Simulation summary

Ni2Al2Si (P3m1), (11-20) surface by r²SCAN => r²SCAN adsorption energy E$_{ads}$ of molecularly adsorbed H$_{2}$ -0.12 eV
Ta$_{3}$Si (110) surface (P4$_{2}$/n) by r²SCAN => r²SCAN adsorption energy E$_{ads}$ of molecularly adsorbed H$_{2}$ -0.58 eV
Ti$_{2}$AlSi$_{3}$ (001) surface (Amm2) by r²SCAN => r²SCAN adsorption energy E$_{ads}$ of molecularly adsorbed H$_{2}$ -0.30 eV
antiperovskite Ni3CdC (Pm-3m), (100) surface by r²SCAN => r²SCAN adsorption energy E$_{ads}$ of molecularly adsorbed H$_{2}$ -0.51 eV
Ca$_{3}$Mg$_{3}$AlSi$_{2}$ (11$\bar{2}$1) surface (P$\bar{6}$2m) by r²SCAN => r²SCAN adsorption energy E$_{ads}$ of molecularly adsorbed H$_{2}$ -0.10 eV
Fe2AlSi3 (P4/nmm), (001) surface by r²SCAN => r²SCAN adsorption energy E$_{ads}$ of molecularly adsorbed H$_{2}$ -0.26 eV